{"formula": "am-InGaZnO4", "case": "In atom (bonded to 6 O; 2.61 Å from the defect) at an O vacancy holding two H (charge +2; as one H on metal and a hydroxyl; the missing O was bonded to 2 Ga and 1 Zn; nearest metals Ga at 2.0 Å, Zn at 2.1 Å, Ga at 2.5 Å, Ga at 3.1 Å and In at 3.4 Å)", "xc": "LAK on r²SCAN geometries", "remark": "such values missed their lab check, which had only other elements; a learned potential made the glass", "indium-115 quadrupolar coupling C_Q [MHz]": -131}